Calculated properties

* InGaAlP₃ in P2₁, #4, neutral V_{Ga} defect, calculated in a cell of 24 atoms: LDA computed widest gap near the Fermi level 0.996 eV, computed gap between filled and empty levels 0.000 eV
* KNOF₂ in Pnma, #62, (100) facet, 10.3-Å-thick slab: PBEsol electron affinity 3.4 eV
* CdBr₂ (cadmium dibromide) in R3̄m, #166: r2SCAN+rVV10 volume 29 Å³/atom
* Ga₂Te₅ (digallium pentatelluride) in I4/m, #87, Hg_{Ga} defect, 1/16 substitution: r2SCAN substitution energy 1.5 eV